Computed values

compound	symmetry	case	method	remark	density of states within about 0.4 eV of the Fermi level [states/eV per atom]
Mo2 Nb1 S8 W1	P3m1	+1% biaxial strain parallel to (0001)	PBE+D3(BJ)	doubtful	0.188